Computed values

compound & space group & method & theoretical Kane energy of the transition across the least direct gap [eV] \\
\hline
orthorhombic Ca₂Si & - & r2SCAN+rVV10 & 0.00 \\
MgCdSi2Se6 & C2 & r²SCAN & 2.81 \\
LiAgSO4 & I-4 & r2SCAN+rVV10 & 0.03 \\
Ba₂SrSn₂O₇ & I4/mmm & r²SCAN & 0.00 \\